HSE06 run on monoclinic HfO2 (P21/c), C on O's site next to W on Hf's site (remark: the host may rearrange around C_O–W_Hf(+7); C_O–W_Hf(+7) may not be converged; C_O–W_Hf can rearrange into a lower defect) finished: complex binding energy for C_O^{5+} + W_Hf^{2+} → (C_O–W_Hf)^{7+} (positive means attraction) = -1.20 eV
r2SCAN run on alpha-quartz SiO2 (P3221), As on Si's site next to C on O's site (remark: As_Si–C_O can rearrange into a lower defect) finished: complex binding energy for As_Si^{0} + C_O^{0} → (As_Si–C_O)^{0} (positive means attraction) = 3.11 eV, complex binding energy for As_Si^{-} + C_O^{0} → (As_Si–C_O)^{-} (positive means attraction) = 2.29 eV